Relaxed structures from a DFT study of Sc on Si's site at the Si core of the basal 90° Shockley partial in SiC (P63mc)

They can include metastable forms and reference structures, such as a clean host or a free molecule. Learned potentials proposed many of the starting structures, and made any amorphous part.

The defect in the dipole's cell (C448ScSi447, charge -1), relaxed in r2SCAN:
896
Lattice="19.5527 -20.1928 -1.5565 17.7566 20.1928 1.5522 0 0 12.3107" pbc="T T T"
Si 8.975 -2.386 -0.185
C 8.889 -5.503 -0.063
C 17.587 -17.964 -0.014
Si 19.373 -17.342 -0.008
C 19.459 -15.448 -0.01
Si 15.934 -14.799 -0.011
Si 21.244 -14.823 -0.011
C 15.974 -12.904 -0.013
C 21.286 -12.92 -0.013
Si 14.21 -12.266 -0.012
Si 19.513 -12.288 -0.011
Si 24.854 -12.31 -0.02
C 14.207 -10.392 -0.016
C 19.522 -10.394 -0.011
C 24.866 -10.399 -0.014
Si 12.428 -9.791 -0.012
Si 17.742 -9.765 -0.011
Si 23.084 -9.755 -0.012
Si 28.433 -9.762 -0.016
C 12.412 -7.914 -0.018
C 17.721 -7.871 -0.01
C 23.076 -7.844 -0.009
C 28.443 -7.835 -0.009
Si 8.883 -7.353 -0.035
Si 14.171 -7.282 -0.012
Si 19.49 -7.24 -0.009
Si 24.858 -7.197 -0.008
Si 30.236 -7.208 -0.017
C 14.13 -5.404 -0.009
C 19.437 -5.349 -0.008
C 24.829 -5.287 -0.003
C 30.263 -5.295 -0.022
Si 10.645 -4.887 -0.019
Si 5.409 -4.811 -0.022
Si 15.875 -4.748 -0.006
Si 21.202 -4.704 -0.009
Si 32.086 -4.696 -0.012
Si 26.62 -4.619 0.03
C 10.653 -3.055 -0.009
C 5.491 -2.925 -0.019
C 15.774 -2.856 0.001
C 21.086 -2.809 -0.011
C 32.173 -2.799 -0.018
Si 13.989 -2.254 0.003
Si 3.791 -2.237 0.011
Si 19.267 -2.196 -0.006
Si 24.643 -2.111 0.012
Si 30.383 -2.127 -0.042
C 13.784 -0.366 0.027
C 19.054 -0.311 -0.003
C 36.015 -0.304 -0.005
C 26.563 -2.689 0.089
C 4.057 -0.345 0.071
Si 5.933 0.243 0.122
Si 11.991 0.228 0.071
Si 27.171 0.542 0.372
Si 9.406 0.204 1.201
C 8.072 -3.027 1.362
Si 25.078 0.552 1.404
C 8.968 2.095 1.413
C 30.181 2.189 1.382
C 20.238 -17.979 1.533
C 22.123 -15.465 1.529
C 16.809 -15.431 1.528
Si 23.921 -14.851 1.522
Si 18.584 -14.808 1.527
C 13.349 -12.852 1.529
C 18.626 -12.911 1.527
C 23.955 -12.939 1.521
Si 16.856 -12.282 1.527
Si 22.179 -12.295 1.525
C 11.548 -10.412 1.527
C 16.861 -10.396 1.527
C 22.192 -10.394 1.527
C 27.54 -10.41 1.522
Si 9.773 -9.807 1.524
Si 15.084 -9.774 1.527
Si 20.409 -9.761 1.528
Si 25.761 -9.754 1.525
C 9.764 -7.94 1.511
C 15.064 -7.89 1.526
C 20.392 -7.861 1.53
C 25.763 -7.833 1.529
Si 11.53 -7.325 1.526
Si 16.825 -7.255 1.529
Si 22.168 -7.224 1.53
Si 27.55 -7.188 1.534
C 6.256 -5.454 1.516
C 11.509 -5.462 1.529
C 16.773 -5.369 1.532
C 22.12 -5.329 1.531
C 27.558 -5.271 1.546
Si 8.03 -4.877 1.457
Si 13.242 -4.787 1.529
Si 18.528 -4.725 1.532
Si 23.894 -4.673 1.534
Si 29.388 -4.659 1.532
C 2.89 -2.87 1.541
C 13.168 -2.895 1.541
C 18.413 -2.831 1.534
C 23.776 -2.779 1.536
C 29.462 -2.769 1.53
Si 6.373 -2.358 1.526
Si 11.396 -2.311 1.526
Si 16.611 -2.216 1.541
Si 21.941 -2.171 1.533
Si 33.117 -2.174 1.526
C 21.691 -0.29 1.53
C 33.36 -0.282 1.499
Si 19.893 0.33 1.54
Si 35.16 0.338 1.524
Si 29.947 0.372 1.49
C 14.379 2.178 1.55
C 19.717 2.222 1.541
C 24.86 2.397 1.524
Si 5.184 2.797 1.544
Si 10.752 2.757 1.515
Si 16.151 2.821 1.545
Si 21.462 2.866 1.538
Si 31.868 2.874 1.518
C 5.251 4.697 1.535
C 10.687 4.659 1.53
C 16.065 4.712 1.542
C 21.39 4.751 1.544
C 31.919 4.776 1.544
Si 7.057 5.308 1.508
Si 12.468 5.315 1.539
Si 17.836 5.355 1.542
C 7.078 7.229 1.527
C 12.443 7.225 1.54
C 17.796 7.251 1.543
C 23.115 7.285 1.547
C 28.412 7.352 1.523
Si 10.654 7.853 1.537
Si 16.012 7.869 1.543
Si 21.34 7.888 1.544
Si 26.646 7.925 1.544
C 10.658 9.77 1.541
C 16.006 9.763 1.544
C 21.326 9.767 1.542
C 26.638 9.787 1.538
Si 14.229 10.401 1.544
Si 19.557 10.396 1.543
Si 24.865 10.387 1.54
C 14.252 12.305 1.546
C 19.571 12.287 1.544
C 24.863 12.255 1.535
Si 16.04 12.929 1.546
Si 21.346 12.899 1.542
C 16.097 14.822 1.549
C 21.389 14.782 1.543
Si 17.892 15.45 1.549
Si 27.669 -2.094 1.601
C 11.155 -0.421 1.592
C 1.347 -0.317 1.551
C 16.39 -0.331 1.558
Si 3.153 0.303 1.568
Si 14.57 0.285 1.582
C 3.358 2.195 1.551
Si 26.622 2.982 1.591
C 26.659 4.848 1.572
Si 23.144 5.404 1.55
Si 28.423 5.483 1.552
C 18.007 17.346 1.555
Si 16.257 17.995 1.552
C 28.166 -0.254 1.719
C 6.747 -0.522 1.758
C 8.278 -0.527 2.471
Si 8.809 -2.358 2.905
Si 8.882 -7.34 3.045
C 8.878 -5.478 3.02
Si 10.618 -4.832 3.049
Si 24.687 -2.113 3.044
C 30.816 -0.256 3.015
C 24.411 -0.23 3.002
Si 22.555 0.364 3.05
Si 7.942 2.719 2.971
C 7.955 4.641 3.026
C 17.584 -17.963 3.065
Si 19.37 -17.341 3.068
C 19.456 -15.447 3.067
Si 15.949 -14.782 3.07
Si 21.242 -14.822 3.066
C 15.982 -12.894 3.07
C 21.285 -12.919 3.065
Si 14.213 -12.268 3.07
Si 19.512 -12.287 3.066
Si 24.856 -12.311 3.058
C 14.21 -10.394 3.071
C 19.521 -10.394 3.067
C 24.868 -10.399 3.064
Si 12.431 -9.795 3.064
Si 17.741 -9.766 3.067
Si 23.085 -9.755 3.066
Si 28.433 -9.761 3.064
C 12.418 -7.923 3.059
C 17.721 -7.872 3.068
C 23.077 -7.845 3.068
C 28.443 -7.834 3.074
Si 14.173 -7.283 3.064
Si 19.489 -7.241 3.069
Si 24.86 -7.198 3.068
Si 30.236 -7.208 3.075
C 14.134 -5.405 3.064
C 19.436 -5.351 3.071
C 24.833 -5.29 3.069
C 30.265 -5.295 3.084
Si 5.409 -4.817 3.065
Si 15.875 -4.746 3.071
Si 21.201 -4.706 3.07
Si 32.089 -4.699 3.074
Si 26.624 -4.619 3.075
C 5.497 -2.939 3.073
C 10.575 -2.936 3.056
C 15.771 -2.852 3.078
C 21.08 -2.814 3.071
C 32.186 -2.808 3.079
C 26.575 -2.69 3.077
Si 3.786 -2.247 3.08
Si 13.98 -2.248 3.085
Si 19.265 -2.197 3.074
Si 30.415 -2.112 3.07
C 13.699 -0.366 3.14
C 3.975 -0.349 3.11
C 19.044 -0.314 3.072
C 36.003 -0.302 3.075
Si 5.767 0.241 3.146
Si 0.504 0.322 3.093
Si 17.246 0.312 3.085
Si 32.557 0.363 3.053
C 6.071 2.131 3.067
C 11.661 2.119 3.086
C 17.066 2.205 3.082
C 22.341 2.249 3.081
C 27.282 2.268 3.127
C 32.712 2.255 3.078
Si 2.49 2.831 3.092
Si 13.452 2.782 3.089
Si 18.821 2.844 3.078
Si 24.06 2.93 3.101
Si 34.484 2.87 3.076
Sc 29.263 2.971 3.089
C 13.376 4.68 3.08
C 18.737 4.731 3.08
C 24.025 4.804 3.101
C 29.295 5.057 3.092
Si 9.759 5.279 3.064
Si 15.156 5.335 3.082
Si 20.498 5.374 3.082
Si 25.784 5.444 3.107
Si 31.067 5.462 3.084
C 9.758 7.207 3.075
C 15.121 7.238 3.082
C 20.46 7.264 3.082
C 25.768 7.316 3.091
Si 7.978 7.863 3.069
Si 13.332 7.859 3.081
Si 18.682 7.878 3.081
Si 23.994 7.904 3.086
Si 29.308 7.901 3.084
C 13.331 9.765 3.083
C 18.67 9.765 3.082
C 23.98 9.773 3.08
Si 11.553 10.417 3.081
Si 16.898 10.399 3.082
Si 22.21 10.391 3.081
C 11.569 12.339 3.085
C 16.918 12.296 3.084
C 22.215 12.272 3.08
Si 13.367 12.948 3.084
Si 18.699 12.918 3.084
Si 23.989 12.87 3.073
C 13.414 14.845 3.086
C 18.754 14.808 3.087
Si 20.539 15.428 3.084
Si 15.223 15.467 3.087
C 15.331 17.364 3.088
Si 18.912 17.98 3.095
Si 11.82 0.219 3.187
Si 27.848 0.566 3.421
Si 8.34 0.213 4.293
C 8.058 -3.006 4.496
Si 29.976 0.548 4.485
C 8.797 2.081 4.502
C 20.238 -17.977 4.606
Si 22.041 -17.359 4.61
C 22.123 -15.463 4.603
C 16.813 -15.433 4.608
Si 18.587 -14.809 4.608
Si 23.921 -14.849 4.597
C 13.321 -12.884 4.607
C 18.627 -12.911 4.607
C 23.955 -12.938 4.597
Si 16.858 -12.281 4.608
Si 22.179 -12.294 4.602
C 11.551 -10.399 4.608
C 16.861 -10.395 4.608
C 22.192 -10.394 4.604
C 27.539 -10.411 4.599
Si 9.773 -9.806 4.599
Si 15.085 -9.771 4.607
Si 20.41 -9.76 4.606
Si 25.761 -9.753 4.603
C 9.765 -7.941 4.585
C 15.064 -7.886 4.606
C 20.394 -7.859 4.607
C 25.761 -7.831 4.608
Si 11.529 -7.322 4.59
Si 16.825 -7.255 4.607
Si 22.171 -7.221 4.607
Si 27.545 -7.179 4.613
C 6.257 -5.46 4.597
C 11.508 -5.456 4.582
C 16.773 -5.369 4.609
C 22.126 -5.324 4.608
C 27.535 -5.248 4.625
Si 8.021 -4.868 4.556
Si 13.248 -4.798 4.603
Si 18.527 -4.725 4.61
Si 23.905 -4.666 4.606
Si 29.341 -4.607 4.609
C 2.893 -2.865 4.621
C 13.182 -2.917 4.613
C 18.411 -2.832 4.613
C 23.811 -2.764 4.598
C 29.341 -2.641 4.607
Si 11.415 -2.364 4.626
Si 6.377 -2.299 4.609
Si 16.612 -2.216 4.617
Si 21.952 -2.17 4.603
Si 33.128 -2.174 4.609
C 1.362 -0.317 4.64
C 16.404 -0.331 4.623
C 21.692 -0.291 4.58
C 33.362 -0.283 4.607
Si 14.595 0.287 4.64
Si 19.891 0.329 4.602
Si 35.158 0.339 4.617
Si 25.125 0.396 4.6
C 3.372 2.189 4.634
C 14.395 2.18 4.623
C 19.712 2.221 4.617
Si 10.683 2.684 4.598
Si 5.204 2.782 4.627
Si 16.159 2.824 4.62
Si 21.455 2.866 4.619
Si 31.914 2.933 4.647
C 10.654 4.619 4.61
C 5.258 4.688 4.615
C 16.069 4.714 4.619
C 21.387 4.753 4.621
C 26.658 4.831 4.648
C 31.944 4.813 4.622
Si 7.064 5.294 4.588
Si 12.451 5.295 4.616
Si 17.838 5.357 4.62
Si 23.138 5.417 4.627
Si 28.422 5.476 4.636
C 7.081 7.221 4.604
C 12.435 7.214 4.618
C 17.797 7.252 4.62
C 23.111 7.293 4.624
C 28.411 7.349 4.647
Si 10.652 7.854 4.614
Si 16.013 7.87 4.62
Si 21.338 7.891 4.622
Si 26.645 7.925 4.632
C 10.657 9.77 4.618
C 16.006 9.764 4.621
C 21.325 9.769 4.62
C 26.637 9.785 4.617
Si 14.229 10.403 4.621
Si 19.556 10.397 4.621
Si 24.865 10.389 4.617
C 14.252 12.308 4.623
C 19.57 12.287 4.622
C 24.864 12.26 4.612
Si 16.04 12.93 4.623
Si 21.345 12.898 4.62
C 16.097 14.824 4.625
C 21.388 14.78 4.621
Si 17.892 15.452 4.626
C 18.006 17.35 4.632
Si 16.253 17.996 4.63
Si 27.383 -2.069 4.677
C 6.595 -0.402 4.687
Si 3.181 0.298 4.666
C 24.908 2.289 4.66
Si 26.628 2.958 4.672
C 11.025 -0.534 4.836
C 26.906 -0.247 4.807
C 30.244 2.322 4.803
C 9.483 -0.554 5.513
Si 8.975 -2.386 5.97
C 17.603 -17.966 6.149
Si 19.383 -17.342 6.15
C 19.462 -15.448 6.146
Si 15.938 -14.798 6.144
Si 21.246 -14.823 6.145
C 15.971 -12.904 6.145
C 21.287 -12.92 6.143
Si 14.204 -12.276 6.144
Si 19.514 -12.287 6.144
Si 24.854 -12.309 6.135
C 14.206 -10.399 6.145
C 19.523 -10.394 6.145
C 24.866 -10.399 6.141
Si 12.43 -9.787 6.144
Si 17.743 -9.765 6.145
Si 23.084 -9.755 6.143
Si 28.433 -9.762 6.139
C 12.413 -7.912 6.138
C 17.722 -7.871 6.146
C 23.076 -7.845 6.146
C 28.443 -7.834 6.146
Si 8.883 -7.353 6.121
Si 14.172 -7.281 6.144
Si 19.491 -7.24 6.146
Si 24.858 -7.198 6.147
Si 30.235 -7.208 6.138
C 8.889 -5.502 6.093
C 14.131 -5.403 6.147
C 19.437 -5.349 6.148
C 30.263 -5.295 6.135
Si 10.644 -4.887 6.136
Si 5.409 -4.812 6.134
Si 15.875 -4.747 6.149
Si 21.203 -4.704 6.146
Si 32.084 -4.693 6.144
C 10.653 -3.055 6.146
C 5.492 -2.925 6.136
C 21.086 -2.81 6.144
C 32.169 -2.793 6.14
Si 19.267 -2.196 6.15
Si 30.377 -2.119 6.132
C 24.234 -0.262 6.103
C 36.015 -0.304 6.149
C 30.641 -0.245 6.088
Si 22.49 0.353 6.13
Si 32.497 0.374 6.127
C 11.688 2.121 6.141
Si 7.954 2.723 6.09
C 7.959 4.645 6.125
Si 9.759 5.282 6.144
Si 7.978 7.863 6.146
C 24.829 -5.288 6.152
Si 26.62 -4.62 6.187
C 15.774 -2.856 6.156
C 26.564 -2.693 6.249
Si 13.989 -2.254 6.158
Si 3.791 -2.237 6.166
Si 24.645 -2.114 6.167
C 13.784 -0.366 6.182
C 4.057 -0.345 6.226
C 19.054 -0.311 6.152
Si 11.991 0.228 6.226
Si 0.501 0.324 6.167
Si 17.24 0.312 6.166
C 6.102 2.14 6.183
C 17.063 2.204 6.162
C 22.323 2.247 6.161
C 32.746 2.255 6.176
C 27.511 2.353 6.224
Si 13.463 2.794 6.152
Si 18.82 2.841 6.159
Si 24.04 2.937 6.168
Si 29.282 2.938 6.201
Si 34.504 2.867 6.169
C 13.38 4.687 6.155
C 18.736 4.73 6.159
C 24.018 4.807 6.163
C 29.29 4.823 6.174
Si 15.158 5.338 6.156
Si 20.497 5.374 6.161
Si 25.779 5.44 6.179
Si 31.059 5.424 6.159
C 9.759 7.209 6.152
C 15.122 7.239 6.158
C 20.459 7.263 6.161
C 25.762 7.311 6.17
Si 13.333 7.858 6.156
Si 18.681 7.878 6.16
Si 23.99 7.903 6.164
Si 29.306 7.93 6.167
C 13.333 9.763 6.158
C 18.67 9.766 6.16
C 23.98 9.772 6.157
Si 11.555 10.413 6.158
Si 16.897 10.399 6.16
Si 22.21 10.391 6.159
C 11.575 12.328 6.163
C 16.918 12.297 6.162
C 22.216 12.271 6.158
Si 13.37 12.946 6.164
Si 18.699 12.919 6.161
Si 23.99 12.867 6.153
C 13.42 14.843 6.167
C 18.754 14.809 6.164
Si 20.539 15.431 6.163
Si 15.225 15.466 6.166
C 15.337 17.363 6.169
Si 18.914 17.981 6.174
Si 5.933 0.243 6.277
Si 27.176 0.537 6.526
Si 9.406 0.204 7.356
C 8.072 -3.027 7.518
Si 8.029 -4.877 7.612
Si 25.08 0.537 7.559
C 8.968 2.095 7.568
C 20.247 -17.98 7.689
C 22.125 -15.465 7.685
C 16.81 -15.433 7.683
Si 23.922 -14.85 7.677
Si 18.586 -14.809 7.683
C 13.325 -12.882 7.684
C 18.625 -12.911 7.682
C 23.956 -12.939 7.677
Si 16.856 -12.282 7.682
Si 22.18 -12.294 7.681
C 11.55 -10.407 7.683
C 16.862 -10.397 7.682
C 22.193 -10.394 7.682
C 27.54 -10.41 7.678
Si 9.773 -9.808 7.679
Si 15.085 -9.776 7.683
Si 20.409 -9.761 7.684
Si 25.761 -9.754 7.68
C 9.765 -7.941 7.667
C 15.065 -7.891 7.681
C 20.392 -7.861 7.685
C 25.762 -7.834 7.685
Si 11.53 -7.323 7.681
Si 16.825 -7.256 7.684
Si 22.168 -7.224 7.685
Si 27.549 -7.19 7.69
C 6.256 -5.455 7.671
C 11.509 -5.461 7.684
C 16.773 -5.37 7.687
C 22.119 -5.33 7.687
C 27.557 -5.274 7.703
Si 13.242 -4.786 7.685
Si 18.528 -4.725 7.687
Si 23.893 -4.675 7.689
Si 29.385 -4.661 7.689
C 2.891 -2.87 7.696
C 13.168 -2.895 7.697
C 18.412 -2.832 7.689
C 23.775 -2.782 7.691
C 29.455 -2.77 7.691
Si 6.373 -2.358 7.681
Si 11.396 -2.311 7.681
Si 16.611 -2.216 7.696
Si 21.94 -2.173 7.688
Si 33.119 -2.176 7.682
C 11.155 -0.421 7.747
C 1.349 -0.317 7.705
C 16.39 -0.331 7.713
C 21.69 -0.293 7.686
C 33.366 -0.286 7.656
Si 3.154 0.303 7.722
Si 14.569 0.285 7.738
Si 19.892 0.329 7.696
Si 35.166 0.337 7.68
Si 29.929 0.391 7.681
C 3.36 2.195 7.705
C 14.378 2.178 7.705
C 19.713 2.221 7.7
C 30.084 2.284 7.741
C 24.902 2.388 7.709
Si 5.185 2.797 7.699
Si 10.752 2.757 7.67
Si 16.15 2.821 7.7
Si 21.456 2.866 7.699
Si 31.864 2.888 7.701
C 5.251 4.698 7.69
C 10.687 4.659 7.686
C 16.064 4.712 7.697
C 21.388 4.752 7.701
C 26.66 4.848 7.729
C 31.922 4.779 7.699
Si 7.058 5.308 7.663
Si 12.468 5.315 7.694
Si 17.835 5.356 7.697
Si 23.142 5.407 7.707
Si 28.425 5.458 7.705
C 7.079 7.229 7.682
C 12.443 7.225 7.696
C 17.795 7.251 7.698
C 23.112 7.287 7.704
C 28.423 7.326 7.703
Si 10.654 7.853 7.693
Si 16.011 7.87 7.698
Si 21.338 7.889 7.7
Si 26.648 7.915 7.704
C 10.658 9.77 7.697
C 16.006 9.764 7.699
C 21.326 9.767 7.698
C 26.642 9.779 7.694
Si 14.229 10.401 7.699
Si 19.556 10.397 7.698
Si 24.867 10.384 7.695
C 14.252 12.306 7.702
C 19.571 12.288 7.699
C 24.865 12.253 7.69
Si 16.04 12.929 7.701
Si 21.346 12.899 7.697
C 16.097 14.822 7.704
C 21.389 14.782 7.698
Si 17.892 15.45 7.704
C 18.007 17.346 7.71
Si 16.257 17.995 7.707
Si 27.664 -2.094 7.764
Si 26.659 2.99 7.753
C 6.746 -0.522 7.913
C 28.156 -0.244 7.897
C 8.278 -0.527 8.627
Si 8.809 -2.357 9.061
Si 7.942 2.719 9.127
C 17.595 -17.966 9.215
Si 19.377 -17.341 9.222
C 19.458 -15.447 9.222
Si 15.949 -14.784 9.223
Si 21.244 -14.822 9.221
C 15.978 -12.897 9.223
C 21.285 -12.919 9.22
Si 14.206 -12.279 9.225
Si 19.512 -12.288 9.221
Si 24.856 -12.311 9.213
C 14.208 -10.402 9.222
C 19.522 -10.395 9.222
C 24.868 -10.4 9.219
Si 12.433 -9.791 9.219
Si 17.742 -9.767 9.223
Si 23.085 -9.756 9.221
Si 28.433 -9.762 9.22
C 12.42 -7.922 9.214
C 17.721 -7.873 9.223
C 23.077 -7.845 9.223
C 28.443 -7.835 9.229
Si 8.883 -7.34 9.201
Si 14.174 -7.282 9.218
Si 19.489 -7.241 9.224
Si 24.859 -7.199 9.224
Si 30.236 -7.209 9.231
C 8.878 -5.478 9.175
C 14.134 -5.404 9.219
C 19.435 -5.351 9.226
C 24.832 -5.29 9.225
C 30.265 -5.297 9.239
Si 5.409 -4.817 9.22
Si 10.618 -4.831 9.205
Si 15.875 -4.745 9.226
Si 21.2 -4.707 9.225
Si 32.09 -4.701 9.229
Si 26.623 -4.621 9.231
C 5.497 -2.939 9.228
C 10.575 -2.936 9.211
C 15.771 -2.852 9.233
C 21.079 -2.815 9.226
C 32.187 -2.809 9.234
C 26.571 -2.691 9.234
Si 3.786 -2.247 9.236
Si 13.98 -2.248 9.241
Si 19.264 -2.198 9.229
Si 24.683 -2.117 9.199
Si 30.415 -2.117 9.224
C 19.043 -0.315 9.228
C 30.825 -0.259 9.166
C 36.009 -0.304 9.229
C 24.406 -0.237 9.156
Si 0.508 0.322 9.248
Si 17.245 0.312 9.241
Si 22.553 0.361 9.204
Si 32.567 0.357 9.206
C 6.071 2.131 9.222
C 11.661 2.119 9.241
C 17.062 2.204 9.237
C 22.345 2.248 9.236
C 32.723 2.251 9.231
Si 2.495 2.831 9.248
Si 13.451 2.782 9.245
Si 18.816 2.844 9.234
Si 34.495 2.868 9.232
Si 29.278 2.995 9.248
C 7.955 4.642 9.181
C 13.375 4.68 9.235
C 18.734 4.732 9.236
C 29.297 4.851 9.24
Si 9.759 5.279 9.22
Si 15.155 5.335 9.237
Si 20.495 5.376 9.237
Si 31.068 5.433 9.238
C 9.758 7.207 9.23
C 15.12 7.238 9.237
C 20.457 7.265 9.237
C 25.765 7.313 9.246
Si 7.978 7.863 9.225
Si 13.332 7.859 9.237
Si 18.68 7.879 9.237
Si 23.991 7.905 9.241
Si 29.308 7.918 9.239
C 13.331 9.765 9.238
C 18.67 9.766 9.237
C 23.981 9.773 9.235
Si 11.553 10.417 9.236
Si 16.897 10.399 9.238
Si 22.21 10.391 9.236
C 11.569 12.339 9.24
C 16.918 12.297 9.239
C 22.216 12.272 9.235
Si 13.367 12.948 9.239
Si 18.699 12.919 9.239
Si 23.99 12.869 9.229
C 13.414 14.846 9.241
C 18.754 14.808 9.242
Si 20.539 15.428 9.24
Si 15.223 15.466 9.242
C 15.333 17.363 9.244
Si 18.913 17.98 9.249
C 13.698 -0.365 9.295
C 3.975 -0.349 9.265
Si 5.767 0.241 9.301
Si 11.82 0.219 9.342
C 27.521 2.377 9.302
Si 24.066 2.931 9.256
C 24.024 4.804 9.255
Si 25.78 5.445 9.262
Si 27.877 0.565 9.6
Si 8.34 0.213 10.448
Si 29.977 0.534 10.622
C 9.765 -7.941 10.739
Si 11.529 -7.323 10.745
C 11.507 -5.456 10.737
Si 8.021 -4.868 10.711
C 8.058 -3.006 10.651
C 21.69 -0.293 10.734
C 8.796 2.081 10.658
C 30.147 2.387 10.75
Si 7.065 5.294 10.743
C 20.238 -17.978 10.763
Si 22.041 -17.359 10.766
C 22.122 -15.463 10.759
C 16.81 -15.434 10.761
Si 18.585 -14.809 10.762
Si 23.921 -14.849 10.752
C 13.321 -12.885 10.764
C 18.626 -12.912 10.761
C 23.955 -12.938 10.752
Si 16.857 -12.282 10.762
Si 22.179 -12.295 10.758
C 11.551 -10.4 10.755
C 16.861 -10.396 10.762
C 22.192 -10.394 10.76
C 27.539 -10.412 10.755
Si 9.773 -9.806 10.754
Si 15.085 -9.771 10.759
Si 20.409 -9.76 10.761
Si 25.761 -9.754 10.758
C 15.064 -7.887 10.758
C 20.394 -7.859 10.762
C 25.761 -7.832 10.763
Si 16.825 -7.255 10.762
Si 22.17 -7.222 10.763
Si 27.544 -7.18 10.768
C 6.257 -5.46 10.752
C 16.773 -5.369 10.764
C 22.126 -5.325 10.764
C 27.534 -5.25 10.78
Si 13.248 -4.798 10.759
Si 18.527 -4.725 10.765
Si 23.904 -4.667 10.762
Si 29.339 -4.61 10.762
C 2.893 -2.865 10.776
C 13.182 -2.917 10.768
C 18.411 -2.832 10.768
C 23.809 -2.766 10.754
C 29.336 -2.646 10.755
Si 11.415 -2.364 10.781
Si 6.377 -2.299 10.764
Si 16.612 -2.216 10.772
Si 21.951 -2.171 10.758
Si 33.132 -2.178 10.763
Si 27.379 -2.064 10.828
C 6.595 -0.402 10.843
C 1.363 -0.317 10.797
C 16.404 -0.331 10.779
C 33.371 -0.289 10.758
Si 3.182 0.298 10.822
Si 14.595 0.287 10.796
Si 19.89 0.329 10.756
Si 35.165 0.337 10.77
Si 25.117 0.389 10.755
C 3.374 2.189 10.791
C 14.394 2.18 10.778
C 19.708 2.221 10.769
C 24.949 2.288 10.785
Si 10.682 2.684 10.754
Si 5.205 2.782 10.783
Si 16.157 2.824 10.776
Si 21.45 2.867 10.768
Si 31.898 2.932 10.769
Si 26.665 2.973 10.83
C 10.654 4.619 10.765
C 5.259 4.688 10.771
C 16.068 4.714 10.775
C 21.385 4.754 10.774
C 26.658 4.836 10.804
C 31.942 4.808 10.775
Si 12.451 5.295 10.771
Si 17.837 5.357 10.775
Si 23.135 5.421 10.78
Si 28.426 5.445 10.792
C 7.081 7.221 10.759
C 12.435 7.214 10.773
C 17.796 7.252 10.776
C 23.108 7.295 10.778
C 28.423 7.317 10.778
Si 10.652 7.854 10.77
Si 16.013 7.87 10.775
Si 21.336 7.892 10.776
Si 26.649 7.913 10.782
C 10.658 9.77 10.774
C 16.006 9.764 10.776
C 21.324 9.77 10.775
C 26.642 9.777 10.771
Si 14.229 10.403 10.776
Si 19.555 10.397 10.776
Si 24.868 10.385 10.773
C 14.252 12.308 10.778
C 19.57 12.287 10.777
C 24.866 12.257 10.767
Si 16.04 12.93 10.778
Si 21.345 12.899 10.775
C 16.097 14.823 10.78
C 21.388 14.78 10.777
Si 17.893 15.451 10.781
C 18.008 17.348 10.787
Si 16.256 17.994 10.784
C 11.025 -0.534 10.991
C 26.891 -0.234 10.953
C 9.483 -0.554 11.668
C 30.658 -0.263 12.205
Si 7.954 2.723 12.246
C 24.232 -0.259 12.26
Si 0.501 0.323 12.323
Si 17.24 0.311 12.321
Si 22.488 0.353 12.283
Si 32.5 0.369 12.272
C 6.102 2.14 12.339
C 11.688 2.121 12.297
C 17.063 2.204 12.317
C 22.323 2.247 12.297
C 32.737 2.254 12.29
Si 13.463 2.794 12.308
Si 18.82 2.841 12.313
Si 24.039 2.94 12.295
Si 29.284 2.928 12.307
Si 34.498 2.866 12.304
C 7.959 4.645 12.281
C 13.38 4.687 12.311
C 18.736 4.73 12.314
C 24.017 4.81 12.308
C 29.292 4.816 12.327
Si 9.759 5.282 12.3
Si 15.158 5.338 12.312
Si 20.497 5.374 12.315
Si 25.778 5.443 12.337
Si 31.06 5.422 12.32
C 9.759 7.209 12.307
C 15.122 7.239 12.313
C 20.459 7.263 12.316
C 25.762 7.313 12.321
Si 7.978 7.863 12.302
Si 13.334 7.858 12.311
Si 18.681 7.878 12.315
Si 23.99 7.904 12.317
Si 29.307 7.929 12.311
C 13.333 9.762 12.313
C 18.67 9.766 12.315
C 23.98 9.773 12.312
Si 11.555 10.412 12.314
Si 16.897 10.399 12.315
Si 22.21 10.391 12.313
C 11.575 12.327 12.318
C 16.918 12.297 12.317
C 22.215 12.271 12.313
Si 13.37 12.945 12.319
Si 18.699 12.919 12.317
Si 23.99 12.867 12.308
C 13.421 14.841 12.321
C 18.754 14.809 12.319
Si 20.539 15.431 12.318
Si 15.227 15.464 12.321
C 15.34 17.36 12.323
Si 18.915 17.98 12.33
C 27.511 2.356 12.377
